Simulation summary

Compound	Symmetry	Method	Computed band gap [eV]
CaCo2P2	#139	PBEsol+SOC	0.00